Crystal, Symmetry, System, Theory, Remark, Result
Cd1 Cu2 S1 Sn1 Te3(021) slab, "Cm, monoclinic", -, r2SCAN+rVV10, may be polar, surface energy 0.5 J/m²
As4 Cu4 H1 Si4 Zr4, "P4mm, tetragonal", treated as non-magnetic, DFT-r2SCAN, -, density 6.54 g/cm³; cohesive energy 4.73 eV/atom; states at Fermi level 0.357 per eV per atom